Computed values

r2SCAN run on Nb2O3N (#44) finished: net spin moment = 0.0 μ_B/atom
r2SCAN run on terbium palladium platinum boride TbPd2PtB (#99) (remark: 4f moments left out) finished: net spin moment = 0.0 μ_B/atom
r2SCAN run on Li8Sb (P-3m1) finished: net spin moment = 0.0 μ_B/atom
r2SCAN run on HfSbTe (#129) finished: net spin moment = 0.0 μ_B/atom